DFT results

clean TiN(100), surface Ti atom (bonded to 5 N and H; 0.1 Å below the adsorbate-free surface's top heavy atom; one of 3 alike) beside the adsorbed product of the step SiH3(NSi2H6) → SiH3* + NSi2H6*, θ = 0.86 nm⁻²; r2SCAN on r2SCAN+rVV10 geometries (remark: the program warned about the relaxation's electronic state; the product may have lower forms); atoms-in-molecules (AIM) charge on Ti in the ground state 1.80 e; final-state Bader charge of Ti, including the core-hole charge 1.43 e; range of initial-state Ti 2p3/2 core-level shifts among like atoms (max − min) 0.08 eV
IrSi (#62), F interstitial defect, F pushes one Si aside and takes its lattice position, F2 atmosphere at 1 bar, barring compound formation; PBEsol on rescaled r2SCAN geometries (remark: not checked against measurements); log10 of the equilibrium concentration of dissolved F in atoms per host atom at 100 °C -14.5; log10 of the equilibrium concentration of dissolved F in atoms per host atom at 400 °C -10.0; log10 of the equilibrium concentration of dissolved F in atoms per host atom at 800 °C -7.9
a-SiO2 with OH:Si = 1:6 (Si36O75H6 cell), reaction Si-O + H2S → Si-SH + H-O of one molecule with one Si-O bond, a single typical 1.61 Å bond between the attacked Si (bound to 4 O) and the leaving O (bound to 2 Si, bond angle 156°); r2SCAN on r2SCAN+rVV10 geometries (remark: the same calculation in r2SCAN+rVV10 missed its lab check on reaction energies; the glass is a bond-switching model); ΔrE relative to the infinitely separated molecule and glass, negative if exoergic 1.60 eV
rhombohedral AlF3, K-on-Al substitution; DD-RSH-CAM (remark: this charge state isn't settled); nearest-neighbour distance dNN of K (neighbour: F), charge +4 2.44 angstrom; Δr(K) from the lattice site, q = +4 2.61 angstrom; nearest-neighbour distance dNN of K (neighbour: F), charge +3 2.49 angstrom; Δr(K) from the lattice site, q = +3 1.13 angstrom; nearest-neighbour distance dNN of K (neighbour: F), charge +2 2.35 angstrom; Δr(K) from the lattice site, q = +2 1.13 angstrom
amorphous In-Ga-O with In:Ga = 1:5, O atom (bonded to 1 In and 2 Ga at 1.84 to 2.16 Å), melt-quench model no. 4, without defects; r²SCAN (remark: such values missed their lab check; a learned potential made the glass); ¹⁷O quadrupolar coupling constant C_Q 5.94 MHz; asymmetry parameter of the nuclear quadrupole interaction 0.35
Ru2Al3 (I4/mmm), dissolved K, rich limits set by the pure elements or spontaneous vacancies, ignoring other compounds; PBEsol on r2SCAN geometries (remark: the same calculation in r2SCAN missed its lab check; this route is in doubt); equilibrium activation energy for diffusion by the Al vacancy mechanism, relative to its most stable site (Ru-rich limit) 2.97 eV; activation energy for Al-vacancy-mediated diffusion at equilibrium under Al-rich conditions, referenced to the most stable site 5.82 eV
OH-treated Si dangling bond (N3 back-bonded) near the Si3N4/Al0.25Ga0.75N interface on the polar faces, a-Si3N4/Al0.25Ga0.75N(000-1) N-face, interface 2, 1.0 Å into the a-Si3N4; r²SCAN (remark: one site in one model; this method missed its lab check); O–H bond length in charge state 0 0.968 angstrom; harmonic-approximation O-H stretch wavenumber ν̃ at q = 0 3618 cm-1; anharmonic oxygen-hydrogen stretching wavenumber, charge 0 3376 cm-1; harmonic ν̃(O–D) for defect charge 0 2634 cm-1; anharmonic O-deuterium stretching vibrational frequency in the 0 charge state 2506 cm-1
polar orthorhombic (Pca21) ZrO2 with Ca on 6.25% of the cation sites and W on 6.25% of the cation sites, zero external stress, single Zr28Ca2W2O64 SQS cell, concerted ferroelectric switching via tetragonal geometry; r2SCAN+rVV10; V/N_cation at the transition state 34.26 Å^3; calculated band gap Eg (at the transition state) 3.18 eV